DFT results

1. 3R-MoS2 (R3m), interstitial Ru: r²SCAN+rVV10 with HSE06 band edges (remark: a lower state may be missing; a charge may not be stable) ZPL (e⁻ capture at q = +1) 0.83 eV, d_FC (electron capture, initial charge state +1) 0.08 eV, emission FWHM at room temperature for electron capture in charge state +1 0.15 eV
2. (Al, Ti)-codoped HfO2 in the antipolar Pbca structure (6.25% and 3.12% cation substitution, respectively, with compensating vacancies at 1.56% of O sites), cell and ions relaxed to zero stress, single Hf29Al2TiO63 SQS cell: DFT-r2SCAN (remark: not checked against measurements) relative energy (polar Pca2_1 phase = 0) -2.5 meV per formula unit
3. α-cristobalite SiO2(101) surface with 4.9 single silanol groups per nm², Ta atom (in CH3Cl3Ta; bonded to C and 3 Cl, and to 2 O of the surface) of the adsorbed product of the step O-TaCl4* + AlMe3 → O-TaMeCl3* + AlMe2Cl (earlier: TaCl5 binds at O-H and loses Cl as HCl), coverage 0.61 × 10¹⁴ cm⁻²: r²SCAN on r²SCAN+rVV10 geometries (remark: the product may have lower forms) ground-state q_Bader(Ta) 2.59 e, Ta Bader charge (core-hole state, incl. hole charge) 2.32 e, extra electrons in the adsorbate's Bader volumes with the core hole relative to the ground state (overestimate of charge transfer) 0.34
4. bare W(110), F atom (bonded to Si) of intact adsorbed SiF4, coverage 0.88 per nm²: RPBE ΔSCF on r²SCAN+rVV10 geometries (remark: not checked against measurements; partly dissociated, with a bond stretched by over 18%; at best metastable, as a reacted form is lower) ΔBE(F 1s) vs. F bonded to Si in SiF4(g) (adsorbate-free surface work function Φ added) -4.01 eV
5. the gas-phase reaction [NiI2]2 → 2 NiI2: ωB97M-V//PBE0-D3(BJ) (remark: not checked against measurements; spin-contaminated; a ground state's spin is unsure) dissociation enthalpy ΔH at 298 K 134.4 kJ mol⁻¹, ΔG_r at 298 K and 1 bar 85 kJ mol⁻¹, ΔG_r at 500 K and 1 bar 50 kJ mol⁻¹, ΔG_r at 700 K and 1 bar 15 kJ mol⁻¹
6. Si(CH3)3Cl/NiAl(110) (clean surface), coverage 1.08 × 10¹⁴ cm⁻², molecular state: r²SCAN+rVV10 total Bader charge summed over the adsorbate atoms, net of nuclear charge -0.05 e, work function change upon adsorption -0.74 eV
7. gaseous NHCl⁺, triplet, cation of: chlorohydridonitrogen: ωB97X-D3(BJ) (remark: a ground state's spin is unsure) harm. freq. (mode 1/3, ascending) 840 1/cm, harm. freq. (mode 2/3, ascending) 1106 1/cm, harm. freq. (mode 3/3, ascending) 3381 1/cm
8. RhAs (#62), DFT-r2SCAN optimised structure, b_0 < a_0 < c_0: DFT-PBEsol v_F (Fermi-surface average) 3.86 ×10⁵ m/s